First-principles data

We ran r2SCAN+rVV10 on the Pt(111)/w-Al₀.₆₇Sc₀.₃₃N(0001)/Pt(111) capacitor in short circuit (8 cation planes thick, ordered alloy with zigzag chains of the rarer cation, fcc Pt strained to fit the film, single domain, with 1 N added for each outermost cation at its top interface, polarized toward the top interface, planes counted from the interface that the polarization points away from) (remark: not checked against measurements) and found that its LDOS at E_F (cation plane 1) is 0.020 per eV per cation, its LDOS at E_F (cation plane 2) is 0.0030 per eV per cation, its LDOS at E_F (cation plane 3) is 0.00035 per eV per cation, its LDOS at E_F (cation plane 4) is 6.8e-05 per eV per cation, its LDOS at E_F (cation plane 5) is 3.4e-05 per eV per cation and its LDOS at E_F (cation plane 6) is 0.00021 per eV per cation.
We ran r2SCAN+rVV10 on a shorted MIM structure with iridium-terminated IrAl(001) plates and a (001)-oriented P4mm PbTiO₃ insulator (16 cation planes thick, ending in TiO2 below and PbO above, CsCl-type IrAl strained to fit the film, abrupt single-domain model, polarized away from the top interface, planes counted from the interface that the polarization points away from) (remark: not checked against measurements; the electrode is strained by up to 8.3%) and found that its LDOS at E_F (cation plane 1) is 0.22 per eV per cation, its LDOS at E_F (cation plane 2) is 0.072 per eV per cation, its LDOS at E_F (cation plane 3) is 0.0089 per eV per cation, its LDOS at E_F (cation plane 4) is 0.0036 per eV per cation, its LDOS at E_F (cation plane 5) is 0.00048 per eV per cation and its LDOS at E_F (cation plane 6) is 0.00026 per eV per cation.
We ran r2SCAN+rVV10 on a short-circuited TiN(111)/AlN(0001)/TiN(111) capacitor with a wurtzite film and Ti-terminated electrodes (6 cation monolayers, rocksalt TiN epitaxially strained to the film, atomically sharp interfaces, monodomain, layers counted along P) (remark: not checked against measurements) and found that its LDOS at E_F (cation plane 1) is 0.026 per eV per cation, its LDOS at E_F (cation plane 2) is 0.0015 per eV per cation, its LDOS at E_F (cation plane 3) is 0.00024 per eV per cation, its LDOS at E_F (cation plane 4) is 0.00018 per eV per cation, its LDOS at E_F (cation plane 5) is 0.0015 per eV per cation and its LDOS at E_F (cation plane 6) is 0.0038 per eV per cation.
We ran r2SCAN+rVV10 on a short-circuited Mo(110)/Hf₀.₅Zr₀.₅O₂(001)/Mo(110) capacitor with a polar Pca2_1 film (8 cation planes thick, ordered alloy, bcc Mo strained to fit the film, abrupt single-domain model, polarization counted from cubic fluorite, with Ti in place of all the outermost cations at its top interface, polarized away from the top interface, planes counted from the interface that the polarization points away from) (remark: not checked against measurements) and found that its LDOS at E_F (cation plane 1) is 0.40 per eV per cation, its LDOS at E_F (cation plane 2) is 0.010 per eV per cation, its LDOS at E_F (cation plane 3) is 0.00093 per eV per cation, its LDOS at E_F (cation plane 4) is 9.8e-05 per eV per cation, its LDOS at E_F (cation plane 5) is 5.1e-05 per eV per cation and its LDOS at E_F (cation plane 6) is 0.00073 per eV per cation.
We ran r2SCAN+rVV10 on a tetragonal P4mm BaTiO₃(001) slab between two VN(001) contacts held at the same potential (17 cation planes thick, ending in TiO2, rock-salt VN strained to fit the film, abrupt single-domain model, planes counted from the interface that the polarization points away from) (remark: not checked against measurements) and found that its LDOS at E_F (cation plane 1) is 0.40 per eV per cation, its LDOS at E_F (cation plane 2) is 0.0050 per eV per cation, its LDOS at E_F (cation plane 3) is 0.14 per eV per cation, its LDOS at E_F (cation plane 4) is 0.0016 per eV per cation, its LDOS at E_F (cation plane 5) is 0.10 per eV per cation and its LDOS at E_F (cation plane 6) is 0.0013 per eV per cation.
When a shorted capacitor of polar (Pca21) Hf0.5Zr0.5O2 (001) between Ir(111) electrodes (8 cation planes thick, ordered alloy, fcc Ir strained to fit the film, abrupt single-domain model, polarization counted from cubic fluorite, planes counted from the interface that the polarization points away from) is calculated with r2SCAN+rVV10 (remark: not checked against measurements; the electrode is strained by up to 6.7%), the LDOS at E_F (cation plane 1) is 0.042 per eV per cation, the LDOS at E_F (cation plane 2) is 0.0023 per eV per cation, the LDOS at E_F (cation plane 3) is 0.00020 per eV per cation, the LDOS at E_F (cation plane 4) is 1.4e-05 per eV per cation, the LDOS at E_F (cation plane 5) is 3.3e-05 per eV per cation and the LDOS at E_F (cation plane 6) is 0.00038 per eV per cation.
We ran r2SCAN+rVV10 on a shorted FeCAP made of (001)-oriented Pca21 HfO₂ and (0001)-oriented, boron-terminated ZrB₂ electrodes (abrupt single-domain model, 8 cation planes across the film, AlB₂-type ZrB₂ lattice-matched to the film by strain, polarization (cubic fluorite reference) pointing toward higher plane numbers) (remark: not checked against measurements) and found that its LDOS at E_F (cation plane 1) is 0.045 per eV per cation, its LDOS at E_F (cation plane 2) is 0.0016 per eV per cation, its LDOS at E_F (cation plane 3) is 9.1e-05 per eV per cation, its LDOS at E_F (cation plane 4) is 1e-05 per eV per cation, its LDOS at E_F (cation plane 5) is 2e-05 per eV per cation and its LDOS at E_F (cation plane 6) is 0.00024 per eV per cation.
When a P4mm PbZr₀.₅Ti₀.₅O₃(001) slab between two SrO-terminated SrIrO₃(001) electrodes held at the same potential (17 cation planes thick, ending in (Zr,Ti)O2, ordered alloy, cubic perovskite SrIrO3 strained to fit the film, abrupt single-domain model, planes counted from the interface that the polarization points away from) is calculated with r2SCAN+rVV10 (remark: not checked against measurements), the LDOS at E_F (cation plane 1) is 0.0098 per eV per cation, the LDOS at E_F (cation plane 2) is 0.0018 per eV per cation, the LDOS at E_F (cation plane 3) is 0.00016 per eV per cation, the LDOS at E_F (cation plane 4) is 4.3e-05 per eV per cation, the LDOS at E_F (cation plane 5) is 5.9e-06 per eV per cation and the LDOS at E_F (cation plane 6) is 1.1e-06 per eV per cation.
When a polar tetragonal (P4mm) PbTiO₃(001) slab between the (001) faces of two short-circuited aluminum electrodes (17 cation planes thick, ending in PbO, fcc Al strained to fit the film, abrupt single-domain model, planes counted from the interface that the polarization points away from) is calculated with r2SCAN+rVV10 (remark: not checked against measurements), the LDOS at E_F (cation plane 1) is 0.039 per eV per cation, the LDOS at E_F (cation plane 2) is 0.014 per eV per cation, the LDOS at E_F (cation plane 3) is 0.0018 per eV per cation, the LDOS at E_F (cation plane 4) is 0.00081 per eV per cation, the LDOS at E_F (cation plane 5) is 5.4e-05 per eV per cation and the LDOS at E_F (cation plane 6) is 3.9e-05 per eV per cation.
We ran r2SCAN+rVV10 on a Pca21 Hf₀.₅Zr₀.₅O₂(001) capacitor with SrO-terminated SrVO₃(001) electrodes under short-circuit boundary conditions (8 cation planes thick, ordered alloy, cubic perovskite SrVO3 strained to fit the film, abrupt single-domain model, polarization counted from cubic fluorite, planes counted from the interface that the polarization points away from) (remark: not checked against measurements; the electrode is strained by up to 6.8%) and found that its LDOS at E_F (cation plane 1) is 0.0019 per eV per cation, its LDOS at E_F (cation plane 2) is 6.5e-05 per eV per cation, its LDOS at E_F (cation plane 3) is 3.6e-06 per eV per cation, its LDOS at E_F (cation plane 4) is 5.3e-07 per eV per cation, its LDOS at E_F (cation plane 5) is 3.2e-06 per eV per cation and its LDOS at E_F (cation plane 6) is 4.3e-05 per eV per cation.
When a P4mm PbTiO₃(001) slab between two SrO-terminated SrRuO₃(001) electrodes held at the same potential (17 cation layers, TiO₂-terminated, -1% biaxial strain, cubic perovskite SrRuO₃ strained to match the film, abrupt interfaces, single domain, layers numbered from the interface the polarization points away from) is calculated with r2SCAN+rVV10 (remark: not checked against measurements), the LDOS at E_F (cation plane 1) is 0.0062 per eV per cation, the LDOS at E_F (cation plane 2) is 0.00085 per eV per cation, the LDOS at E_F (cation plane 3) is 8.3e-05 per eV per cation, the LDOS at E_F (cation plane 4) is 2.5e-05 per eV per cation, the LDOS at E_F (cation plane 5) is 4.1e-06 per eV per cation and the LDOS at E_F (cation plane 6) is 5.4e-07 per eV per cation.
When the W(110)/w-Al₀.₆₇Sc₀.₃₃N(0001)/W(110) capacitor in short circuit (8 cation planes thick, ordered alloy with zigzag chains of the rarer cation, bcc W strained to fit the film, abrupt single-domain model, planes counted from the interface that the polarization points away from) is calculated with r2SCAN+rVV10 (remark: not checked against measurements), the LDOS at E_F (cation plane 1) is 0.047 per eV per cation, the LDOS at E_F (cation plane 2) is 0.0047 per eV per cation, the LDOS at E_F (cation plane 3) is 0.00064 per eV per cation, the LDOS at E_F (cation plane 4) is 0.00010 per eV per cation, the LDOS at E_F (cation plane 5) is 0.00023 per eV per cation and the LDOS at E_F (cation plane 6) is 0.0011 per eV per cation.
We ran r2SCAN+rVV10 on the Al(111)/w-Al₀.₆₇Sc₀.₃₃N(0001)/Al(111) capacitor in short circuit (8 cation planes thick, ordered alloy with zigzag chains of the rarer cation, fcc Al strained to fit the film, abrupt single-domain model, with 1/3 N removed for each outermost cation at its top interface, polarized toward the top interface, planes counted from the interface that the polarization points away from) (remark: not checked against measurements; an electrode reconstructed) and found that its LDOS at E_F (cation plane 1) is 0.030 per eV per cation, its LDOS at E_F (cation plane 2) is 0.0043 per eV per cation, its LDOS at E_F (cation plane 3) is 0.00070 per eV per cation, its LDOS at E_F (cation plane 4) is 0.00028 per eV per cation, its LDOS at E_F (cation plane 5) is 0.00090 per eV per cation and its LDOS at E_F (cation plane 6) is 0.0031 per eV per cation.
We ran r2SCAN+rVV10 on a short-circuited TiN(111)/Al₀.₆₇Sc₀.₃₃N(0001)/TiN(111) capacitor with a wurtzite film and Ti-terminated electrodes (6 cation monolayers, alloy ordered with zigzag chains of the minor cation, misfit taken up by straining the rocksalt TiN, atomically abrupt interfaces, no domain walls, numbering starts at the interface with negative polarization charge) (remark: not checked against measurements; the electrode is strained by up to 5.6%) and found that its LDOS at E_F (cation plane 1) is 0.064 per eV per cation, its LDOS at E_F (cation plane 2) is 0.0072 per eV per cation, its LDOS at E_F (cation plane 3) is 0.00094 per eV per cation, its LDOS at E_F (cation plane 4) is 0.0010 per eV per cation, its LDOS at E_F (cation plane 5) is 0.0063 per eV per cation and its LDOS at E_F (cation plane 6) is 0.019 per eV per cation.
We ran r2SCAN+rVV10 on a metal-ferroelectric-metal stack of (001)-oriented Pca2_1 ZrO₂ and Co-terminated CoSi₂(001) at zero bias (8 cation planes thick, fluorite-type CoSi2 strained to fit the film, abrupt single-domain model, polarization counted from cubic fluorite, planes counted from the interface that the polarization points away from) (remark: not checked against measurements) and found that its LDOS at E_F (cation plane 1) is 0.030 per eV per cation, its LDOS at E_F (cation plane 2) is 0.0021 per eV per cation, its LDOS at E_F (cation plane 3) is 0.00019 per eV per cation, its LDOS at E_F (cation plane 4) is 1.2e-05 per eV per cation, its LDOS at E_F (cation plane 5) is 2.3e-05 per eV per cation and its LDOS at E_F (cation plane 6) is 0.00034 per eV per cation.
When a shorted metal/AlN/metal structure ((0001)-oriented wurtzite film, Ru(0001) electrodes) (6 cation planes thick, hcp Ru strained to fit the film, abrupt single-domain model, planes counted from the interface that the polarization points away from) is calculated with r2SCAN+rVV10 (remark: not checked against measurements), the LDOS at E_F (cation plane 1) is 0.0067 per eV per cation, the LDOS at E_F (cation plane 2) is 0.00061 per eV per cation, the LDOS at E_F (cation plane 3) is 8.6e-05 per eV per cation, the LDOS at E_F (cation plane 4) is 0.00036 per eV per cation, the LDOS at E_F (cation plane 5) is 0.0035 per eV per cation and the LDOS at E_F (cation plane 6) is 0.010 per eV per cation.